Within r2SCAN, SrPtGa2 (space group Cmcm, orthorhombic) is found to have a Vzz(Sr) of -7.15 ×10²¹ V/m², a (Vxx − Vyy)/Vzz at the Sr site of 0.92, a size of the Sr NMR quadrupolar coupling CQ of 52.7 MHz, a frequency of the uppermost Sr NQR line of 8.16 MHz, a Vzz(Ga) of 7.48 ×10²¹ V/m² and a (Vxx − Vyy)/Vzz at the Ga site of 0.02.
La2Pd4ZnGa3 (space group P-4m2) was studied in r2SCAN, where its Vzz(La) equals -2.83 ×10²¹ V/m², its (Vxx − Vyy)/Vzz at the La site equals 0.40, its size of the La NMR quadrupolar coupling CQ equals 14.1 MHz, its frequency of the uppermost La NQR line equals 2.97 MHz, its Vzz(Zn) equals 3.22 ×10²¹ V/m² and its (Vxx − Vyy)/Vzz at the Zn site equals 0.00.
ordered ScPd2Ga0.5Al0.5 (space group P-3m1, trigonal) was studied in r2SCAN, where its Vzz(Sc) equals -2.37 ×10²¹ V/m², its (Vxx − Vyy)/Vzz at the Sc site equals 0.00, its size of the Sc NMR quadrupolar coupling CQ equals 12.6 MHz, its frequency of the uppermost Sc NQR line equals 2.70 MHz, its Vzz(Ga) equals 9.76 ×10²¹ V/m² and its (Vxx − Vyy)/Vzz at the Ga site equals 0.00.
Within r2SCAN, RuNb3(PO4)6 (space group R3, rhombohedral) is found to have a Vzz(Ru) of 19.4 ×10²¹ V/m², a (Vxx − Vyy)/Vzz at the Ru site of 0.00, a size of the Ru NMR quadrupolar coupling CQ of 216 MHz and a frequency of the uppermost Ru NQR line of 64.8 MHz.